Crystal	Case	Theory	Remark	Result
GeSe (amorphous)	reaction Ge-Se + HF → Ge-F + H-Se of one molecule with one Ge-Se bond, at one 2.37 Å bond picked for a low transition state, with the attacked Ge bonded to 2 Se and 2 Ge, and the leaving Se to 2 Ge at an angle of 113° to the bond, in the product	r²SCAN+rVV10	a learned potential made the glass; the attacked bond doesn't fully break	Ge–Se distance (attacked atom to leaving atom) 2.51 Å; interatomic distance from the attacked Ge center to the F of the reacting molecule 1.91 Å; separation between the incoming molecule's F and the transferred H 2.68 Å; distance between the leaving Se and the transferred H 1.48 Å
GeSe$_2$ (amorphous)	reaction Ge-Se + H2O → Ge-OH + H-Se of one molecule with one Ge-Se bond, product state for one 2.34 Å Ge–Se bond chosen for a low-energy transition state, attacked Ge bonded to 4 Se, leaving Se bonded to 2 Ge with a bond angle of 103°	r²SCAN+rVV10	a learned potential made the glass	Ge–Se distance (attacked atom to leaving atom) 3.41 Å; interatomic distance from the attacked Ge center to the O of the reacting molecule 1.77 Å; separation between the incoming molecule's O and the transferred H 2.44 Å; distance between the leaving Se and the transferred H 1.47 Å